DFT results

Within r2SCAN+rVV10, the band of the symmetric Si-C stretch of CH3 bonded to Si (mixed with the bend of SiH bonded to three Si; one mode per cell) at the reacting site after the step Si-H* + SiMe3(NMe2) → Si-SiMe3* + HNMe2 on H-terminated Si(111) (one H per surface Si atom) (1.2 nm² cell) (remark: the product may have lower forms) is found to have a bond length averaged over the stretching bonds of 1.872 Å, a longitudinal Cartesian force constant between the bonded atoms of 14.1 eV/Å² and a band composition (share of the assigned motion) of 46 %. Within DFT-PBEsol, the band of the C-H stretch of CH bonded to two C and Hf (4 modes per cell) at the reacting site after the step O-H* + Hf(MeCp)2Me(OMe) → O-Hf(MeCp)Me(OMe)* + MeCpH on SiO₂(101) (α-cristobalite, 4.9 single silanols/nm²) (1.6 nm² cell) (remark: the product may have lower forms) is found to have a bond length averaged over the stretching bonds of 1.092 Å.